Computed values

SrCrAsO6 in No. 149 (at 600 K) was studied in r2SCAN+U, where its cubic forces at classical thermal displacements percent of harmonic equals 19, its four phonon percent of heat carrying phonons scattering equals 8 and its tunnelling percent of conductivity equals 24.
ThSe2 (thorium diselenide) in No. 62 (at 300 K) was studied in r2SCAN+rVV10, where its cubic forces at classical thermal displacements percent of harmonic equals 16, its four phonon percent of heat carrying phonons scattering equals 8 and its tunnelling percent of conductivity equals 9.
Tb2OSeF2 in No. 176 (at 300 K) was studied in DFT-r2SCAN, where its cubic forces at classical thermal displacements percent of harmonic equals 16, its four phonon percent of heat carrying phonons scattering equals 5 and its tunnelling percent of conductivity equals 11.
alpha-lanthanum disulfide in No. 14 (at 300 K) was studied in DFT-r2SCAN, where its cubic forces at classical thermal displacements percent of harmonic equals 17, its four phonon percent of heat carrying phonons scattering equals 5 and its tunnelling percent of conductivity equals 5.
α-P3N5 in C2/c (at 600 K) was studied in DFT-r2SCAN, where its cubic forces at classical thermal displacements percent of harmonic equals 15, its four phonon percent of heat carrying phonons scattering equals 34 and its tunnelling percent of conductivity equals 22.
GaAsO4 (gallium arsenate) in No. 109 (at 300 K) was studied in DFT-r2SCAN, where its cubic forces at classical thermal displacements percent of harmonic equals 11, its four phonon percent of heat carrying phonons scattering equals 5 and its tunnelling percent of conductivity equals 4.
Within r2SCAN+rVV10, TlGdS2 (thallium gadolinium sulfide) in No. 166 (at 300 K) is found to have a cubic forces at classical thermal displacements percent of harmonic of 20, a four phonon percent of heat carrying phonons scattering of 19 and a tunnelling percent of conductivity of 4.
Ba4O3 (barium oxide) in No. 215 (at 300 K) was studied in r2SCAN+rVV10, where its cubic forces at classical thermal displacements percent of harmonic equals 25, its four phonon percent of heat carrying phonons scattering equals 7 and its tunnelling percent of conductivity equals 2.
Within DFT-r2SCAN, ZnSc2O4 in Fd-3m (at 300 K) is found to have a cubic forces at classical thermal displacements percent of harmonic of 16, a four phonon percent of heat carrying phonons scattering of 6 and a tunnelling percent of conductivity of 4.
ZnSi64 (zinc silicide) in No. 215 (at 300 K) was studied in DFT-r2SCAN, where its cubic forces at classical thermal displacements percent of harmonic equals 15 and its four phonon percent of heat carrying phonons scattering equals 6.
Within DFT-r2SCAN, Ba7Pd(BO3)6 in No. 148 (at 600 K) is found to have a cubic forces at classical thermal displacements percent of harmonic of 20, a four phonon percent of heat carrying phonons scattering of 19 and a tunnelling percent of conductivity of 46.
Within r2SCAN+rVV10, SnGeTe3 in No. 162 (at 300 K) is found to have a cubic forces at classical thermal displacements percent of harmonic of 21, a four phonon percent of heat carrying phonons scattering of 7 and a tunnelling percent of conductivity of 6.
Co2MnSe4 (cobalt manganese selenide) in No. 227 (at 300 K) was studied in DFT-r2SCAN, where its cubic forces at classical thermal displacements percent of harmonic equals 17, its four phonon percent of heat carrying phonons scattering equals 4 and its tunnelling percent of conductivity equals 2.
Within DFT-r2SCAN, MgPtTeO6 in No. 163 (at 300 K) is found to have a cubic forces at classical thermal displacements percent of harmonic of 12, a four phonon percent of heat carrying phonons scattering of 4 and a tunnelling percent of conductivity of 2.
Mg(IO3)2 (magnesium iodate) in No. 4 (at 300 K) was studied in DFT-r2SCAN, where its cubic forces at classical thermal displacements percent of harmonic equals 16, its four phonon percent of heat carrying phonons scattering equals 8 and its tunnelling percent of conductivity equals 11.
sinoite (disilicon dinitride oxide) (at 300 K) was studied in DFT-r2SCAN, where its cubic forces at classical thermal displacements percent of harmonic equals 11, its four phonon percent of heat carrying phonons scattering equals 5 and its tunnelling percent of conductivity equals 0.00.